PET-OMAD-S (machine-learned potential) gives orthorhombic thallium monoiodide a formation enthalpy of -0.7 eV atom⁻¹. Experimentally, it has a formation enthalpy of -123.5 kJ/mol. PET-OMat-S (machine-learned potential) gives MoAlN2 [P3m1] a formation enthalpy of -0.7 eV atom⁻¹. r2SCAN+D3(BJ) predicts that Br3 F1 K4 [Pm-3m, cubic] (remark: doubtful: it includes the strain energy of another functional's geometry) has a formation enthalpy of -2.2 eV atom⁻¹. GGA-PBEsol gives the yttrium tantalum selenide YTaSe4 [P2/c, monoclinic] a formation enthalpy of -1.1 eV atom⁻¹.